DFT results

| formula | symmetry | system | theory | calculated band gap [eV] |
|---|---|---|---|---|
| LiCa2PSe | P4/mmm | -4.5% biaxial strain in the (001) plane | DD-r2SCANH | 2.59 |
| YTiPt4Al2 | P-6m2 | - | WC | 0.00 |
| SrPdGa3 | I4mm | on the lattice of SrPdAl3 | AM05 | 0.00 |
| CaZn2GaSi | I4mm | on the lattice of SrZn2GaSi | HSE06 | 0.00 |